First-principles data

Crystal, Case, Functional, Remark, Result
a free-standing (101) film of 8 cation layers cut from polar orthorhombic (Pca21) HfO2, "polar axis c, with 3 HF taken up on each face per 36 Å² cell", r²SCAN+rVV10, not checked against measurements; includes the effect of the field from its faces' net charge; the bare film is only metastable; it may have no barrier to the lower form; only metastable, "energy change from the bare film (per HF taken up, negative if favorable) -2.210 eV"
Pca2_1 Hf0.5Zr0.5O2 (011) slab in vacuum (8 cation layers), "polar axis c, Hf and Zr in alternate planes, with 1 × (O replaced by 2 F) on each face per 37 Å² cell, faces named by its polarization as cut", r²SCAN on r²SCAN+rVV10 geometries, "not checked against measurements; the film left that phase as it relaxed, and what it became depends on the search; the bare film is only metastable", "energy change from the bare film (per O replaced by 2 F, taking up HF and giving off H2O, negative if favorable) -3.108 eV"
Pca2_1 ZrO2 (101) slab in vacuum (8 cation layers), "polar axis c, with 3 × (O replaced by NH) on each face per 37 Å² cell", r²SCAN+rVV10, not checked against measurements; includes the effect of the field from its faces' net charge; the bare film is only metastable; it may have no barrier to the lower form; only metastable, "energy change from the bare film (per O replaced by NH, taking up NH3 and giving off H2O, negative if favorable) 0.968 eV"
a free-standing (0001) film of 2 cation layers cut from wurtzite (P63mc) AlN, "2×2 cell, with 3 × (OH⁻ added on the positive face and H⁺ added on the negative face) per 33 Å² cell", r²SCAN on r²SCAN+rVV10 geometries, "not checked against measurements; it may have no barrier to the lower form; rough, as the bare film leaves this phase; only metastable", "energy change from the bare film (per pair of charges put on the faces, taking up H2O, negative if favorable) -1.909 eV"
(001) slab in vacuum with 6 cation layers cleaved from bulk θ-Al2O3 (space group C2/m), "indexed on a 11.8 × 2.9 × 5.6 Å cell, 2×1 cell, with 1 NH3 taken up on each face per 34 Å² cell", LDA on r²SCAN+rVV10 geometries, not checked against measurements, "energy change from the bare film (per NH3 taken up, negative if favorable) -2.451 eV"